First-principles data

Within r2SCAN-L, Hf2 Se4 Sn1 Te2 in C2/m (cell parameters taken from Hf2TiSe4Te2) is found to have a density of states within about 0.2 eV of the Fermi level of 0.205 states/eV per atom. O6 P1 Sb1 Sc2 in R3m was studied in DFT-r2SCAN, where its bulk modulus equals 92 GPa. C2H6Hg in P2_1/c (under an applied pressure of 2 GPa) was studied in DFT (LDA), where its hole mass (harmonic mean over directions) equals 1.734 m_e. Al1 Ta1 Ti1 in P6_3/mmc was studied in EAM (force field), where its elastic constant C44 equals 12.12 GPa, its Poisson's ratio (Hill average) equals 0.391, its longitudinal speed of sound in a polycrystal equals 4.369 km/s, its transverse speed of sound in a polycrystal equals 1.848 km/s and its elastic Debye temperature equals 236.3 K. K2TlPO4 in Imm2 (+0.75% biaxial strain in the (001) plane) was studied in HLE17 (remark: doubtful), where its hole mass (harmonic mean over directions) equals 1.837 m_e. C4 O4 Os1 in Ibam was studied in rev-vdW-DF2, where its calculated band gap equals 2.26 eV. Mg3PN3 in P63/mmc (on the lattice of Mg3BN3) was studied in PET-OMat-S (machine-learned potential), where its elastic constant C44 equals 76.86 GPa, its Poisson's ratio (Hill average) equals 0.341, its longitudinal speed of sound in a polycrystal equals 7.848 km/s, its transverse speed of sound in a polycrystal equals 3.859 km/s and its elastic Debye temperature equals 553.5 K. As1 B1 Ga1 P1 in R3m (under biaxial strain of +2.4% in the (0001) plane, other dimensions fixed) was studied in BEEF-vdW, where its energy relative to the unstrained cell equals 13.23 meV/atom and its mean in-plane stress, positive in tension equals 4.843 GPa. Within OFR2, Ba2BiNbO6 in C2/m is found to have a volume of 15.5 Å³/atom. C5H5FIN in P2_1/m was studied in PET-MAD-S 1.6+D3(BJ) (machine-learned potential) (remark: doubtful: it relaxed to a cell whose proportions differ from the given one's by over 8%; without LO-TO splitting), where its highest zone-center phonon frequency equals 3232 cm-1. Cl6 Hg1 Mn1 Na2 in R3 (spin-polarized, FM) was studied in DFT-PBEsol, where its largest spin moment on one atom equals 4.356 μB. Within DFT-PBEsol, AgAlGeS4 in I-4 (-2% uniaxial strain along [001]) is found to have a lattice constant a of 5.647 Å, a lattice constant c of 9.615 Å, a density of 3.636 g/cm³, a mean distance to the nearest neighbour of 2.280 Å, a shortest distance from S to its first shell of neighbours of 2.238 Å and a longest distance from S to its first shell of neighbours of 2.498 Å. Within DFT-HSE06, Ba2Sr2Se3Te in Pmmm (-2% biaxial strain in the (001) plane) is found to have a longest distance from Ba to its first shell of neighbours of 3.380 Å and a strain normal to the (001) plane of 1.424 %. Within PET-OMAD-S (machine-learned potential), PdSn4 in Ccce (+1% biaxial strain in the (001) plane) is found to have an energy relative to the unstrained cell of 1.416 meV/atom and a mean in-plane stress, positive in tension of 0.934 GPa. Fe1 La2 Li1 O6 in R-3 (uniaxial strain ∥ [0001]: +1.5%) was studied in DFT-HSE06 (remark: not the ground state), where its volume equals 11.3 Å³/atom. Ni2 Si4 Ta1 Zr1 in P4mm was studied in PBEsol+SOC, where its net magnetic moment equals 0.05 μB/atom.